DFT (r2SCAN) run on Ni5 Si1 Zn2 [I4/mmm] finished: EFG V_zz (Zn) = -1.57 ×10²¹ V/m², Zn-site field-gradient asymmetry parameter = 0.00, magnitude of the Zn quadrupole coupling constant = 4.64 MHz, frequency of the uppermost Zn NQR line = 1.39 MHz, EFG V_zz (Si) = -0.20 ×10²¹ V/m², Si-site field-gradient asymmetry parameter = 0.00
DFT (r2SCAN) run on Nb1 Ni1 Si1 [Pnma] finished: EFG V_zz (Nb) = 3.55 ×10²¹ V/m², Nb-site field-gradient asymmetry parameter = 0.80, magnitude of the Nb quadrupole coupling constant = 27.5 MHz, frequency of the uppermost Nb NQR line = 4.33 MHz, EFG V_zz (Ni) = 1.90 ×10²¹ V/m², Ni-site field-gradient asymmetry parameter = 0.01
r²SCAN+rVV10 run on C12H14ClN5O2S [P-1] finished: EFG V_zz (S) = 22.0 ×10²¹ V/m², S-site field-gradient asymmetry parameter = 0.54, magnitude of the S quadrupole coupling constant = 36.8 MHz, frequency of the uppermost S NQR line = 19.3 MHz, EFG V_zz (Cl) = 34.1 ×10²¹ V/m², Cl-site field-gradient asymmetry parameter = 0.06
DFT (r2SCAN) run on Mn2CoAu [P4/mmm] finished: EFG V_zz (Mn) = 1.18 ×10²¹ V/m², Mn-site field-gradient asymmetry parameter = 0.00, magnitude of the Mn quadrupole coupling constant = 9.39 MHz, frequency of the uppermost Mn NQR line = 2.82 MHz, EFG V_zz (Co) = 2.82 ×10²¹ V/m², Co-site field-gradient asymmetry parameter = 0.00
DFT (r2SCAN) run on Ca5Au2N4 [P4/ncc] finished: EFG V_zz (N) = 4.98 ×10²¹ V/m², N-site field-gradient asymmetry parameter = 0.67, magnitude of the N quadrupole coupling constant = 2.46 MHz, frequency of the uppermost N NQR line = 2.26 MHz
r²SCAN+rVV10 run on Ge1 Sb3 Se2 Y6 [C2/m] finished: EFG V_zz (Ge) = -0.89 ×10²¹ V/m², Ge-site field-gradient asymmetry parameter = 0.30, magnitude of the Ge quadrupole coupling constant = 4.20 MHz, frequency of the uppermost Ge NQR line = 0.694 MHz, EFG V_zz (Se) = -2.07 ×10²¹ V/m², Se-site field-gradient asymmetry parameter = 0.00
DFT (r2SCAN) run on Ac2CdZrO6 [P21/c] finished: EFG V_zz (Cd) = -1.24 ×10²¹ V/m², Cd-site field-gradient asymmetry parameter = 0.91, EFG V_zz (Ac) = -27.0 ×10²¹ V/m², Ac-site field-gradient asymmetry parameter = 0.19, EFG V_zz (Zr) = 1.97 ×10²¹ V/m², Zr-site field-gradient asymmetry parameter = 0.63
DFT (r2SCAN) run on VFe14Ga [Cmmm] finished: EFG V_zz (V) = 2.97 ×10²¹ V/m², V-site field-gradient asymmetry parameter = 0.47, magnitude of the V quadrupole coupling constant = 3.74 MHz, frequency of the uppermost V NQR line = 0.783 MHz, EFG V_zz (Ga) = 0.91 ×10²¹ V/m², Ga-site field-gradient asymmetry parameter = 0.84
DFT (r2SCAN) run on Ge14Si17P [Pm] finished: EFG V_zz (P) = 1.91 ×10²¹ V/m², P-site field-gradient asymmetry parameter = 0.66
r²SCAN+rVV10 run on C12H18Cl4N4Zn [P-1] finished: EFG V_zz (Zn) = -1.10 ×10²¹ V/m², Zn-site field-gradient asymmetry parameter = 0.72, magnitude of the Zn quadrupole coupling constant = 3.23 MHz, frequency of the uppermost Zn NQR line = 0.895 MHz
r²SCAN+rVV10 run on La6 P3 S2 Te1 [C2/m] finished: EFG V_zz (Te) = -2.06 ×10²¹ V/m², Te-site field-gradient asymmetry parameter = 0.77, EFG V_zz (S) = 0.29 ×10²¹ V/m², S-site field-gradient asymmetry parameter = 0.66, magnitude of the S quadrupole coupling constant = 0.481 MHz, frequency of the uppermost S NQR line = 0.257 MHz
DFT (r2SCAN) run on Ca1 Hf1 Ir2 [P4/mmm] finished: EFG V_zz (Ca) = -2.39 ×10²¹ V/m², Ca-site field-gradient asymmetry parameter = 0.00, magnitude of the Ca quadrupole coupling constant = 2.36 MHz, frequency of the uppermost Ca NQR line = 0.505 MHz, EFG V_zz (Hf) = -2.70 ×10²¹ V/m², Hf-site field-gradient asymmetry parameter = 0.00
r²SCAN+U run on MnHfSnO6 [P42nm] finished: EFG V_zz (Mn) = 0.68 ×10²¹ V/m², Mn-site field-gradient asymmetry parameter = 0.45, magnitude of the Mn quadrupole coupling constant = 5.40 MHz, frequency of the uppermost Mn NQR line = 1.56 MHz, EFG V_zz (Hf) = 15.9 ×10²¹ V/m², Hf-site field-gradient asymmetry parameter = 0.56
DFT (r2SCAN) run on Ni2 Pd1 Rh1 [Pmmm] finished: EFG V_zz (Ni) = -1.65 ×10²¹ V/m², Ni-site field-gradient asymmetry parameter = 0.56, magnitude of the Ni quadrupole coupling constant = 6.47 MHz, frequency of the uppermost Ni NQR line = 3.40 MHz, EFG V_zz (Rh) = 0.52 ×10²¹ V/m², Rh-site field-gradient asymmetry parameter = 0.43
r²SCAN+rVV10 run on Br1 La1 Te1 [Pnma] finished: EFG V_zz (La) = 1.02 ×10²¹ V/m², La-site field-gradient asymmetry parameter = 0.37, magnitude of the La quadrupole coupling constant = 5.11 MHz, frequency of the uppermost La NQR line = 1.08 MHz, EFG V_zz (Te) = -8.21 ×10²¹ V/m², Te-site field-gradient asymmetry parameter = 0.16
DFT (r2SCAN) run on LaAuAsO [P4/nmm] finished: EFG V_zz (La) = 10.9 ×10²¹ V/m², La-site field-gradient asymmetry parameter = 0.00, magnitude of the La quadrupole coupling constant = 54.0 MHz, frequency of the uppermost La NQR line = 11.6 MHz, EFG V_zz (As) = -5.64 ×10²¹ V/m², As-site field-gradient asymmetry parameter = 0.00
DFT (r2SCAN) run on Sc2RhZn3 [R-3m] finished: EFG V_zz (Sc) = 1.09 ×10²¹ V/m², Sc-site field-gradient asymmetry parameter = 0.00, magnitude of the Sc quadrupole coupling constant = 5.79 MHz, frequency of the uppermost Sc NQR line = 1.24 MHz, EFG V_zz (Rh) = -0.32 ×10²¹ V/m², Rh-site field-gradient asymmetry parameter = 0.00
r²SCAN+U+rVV10 run on Br4 Cu1 Na2 [C2/m] finished: EFG V_zz (Na) = -0.52 ×10²¹ V/m², Na-site field-gradient asymmetry parameter = 0.20, magnitude of the Na quadrupole coupling constant = 1.30 MHz, frequency of the uppermost Na NQR line = 0.655 MHz, EFG V_zz (Cu) = -11.3 ×10²¹ V/m², Cu-site field-gradient asymmetry parameter = 0.03
DFT (r2SCAN) run on V4Ge2CN [P-3m1] finished: EFG V_zz (N) = 0.11 ×10²¹ V/m², N-site field-gradient asymmetry parameter = 0.00, magnitude of the N quadrupole coupling constant = 0.055 MHz, frequency of the uppermost N NQR line = 0.041 MHz
DFT (r2SCAN) run on Hf1 O8 P2 Ra1 [C2/m] finished: EFG V_zz (Ra) = -12.5 ×10²¹ V/m², Ra-site field-gradient asymmetry parameter = 0.07, EFG V_zz (Hf) = -13.4 ×10²¹ V/m², Hf-site field-gradient asymmetry parameter = 0.36, magnitude of the Hf quadrupole coupling constant = 1088 MHz, frequency of the uppermost Hf NQR line = 230 MHz
DFT (r2SCAN) run on As3 Cr1 Mo1 [C2/m] finished: EFG V_zz (Mo) = 5.04 ×10²¹ V/m², Mo-site field-gradient asymmetry parameter = 0.49, magnitude of the Mo quadrupole coupling constant = 2.68 MHz, frequency of the uppermost Mo NQR line = 0.771 MHz, EFG V_zz (Cr) = -3.52 ×10²¹ V/m², Cr-site field-gradient asymmetry parameter = 0.36
r²SCAN+U run on Li4ScUO6 [C2] finished: EFG V_zz (Sc) = 1.14 ×10²¹ V/m², Sc-site field-gradient asymmetry parameter = 0.39, magnitude of the Sc quadrupole coupling constant = 6.06 MHz, frequency of the uppermost Sc NQR line = 1.28 MHz
DFT (r2SCAN) run on Al1 Cu1 O1 Te1 [P4/nmm] finished: EFG V_zz (Te) = 9.09 ×10²¹ V/m², Te-site field-gradient asymmetry parameter = 0.00
r²SCAN+U run on Ba3PuTi2O9 [P-3m1] finished: EFG V_zz (Ti) = 0.40 ×10²¹ V/m², Ti-site field-gradient asymmetry parameter = 0.00, magnitude of the Ti quadrupole coupling constant = 2.40 MHz, frequency of the uppermost Ti NQR line = 0.515 MHz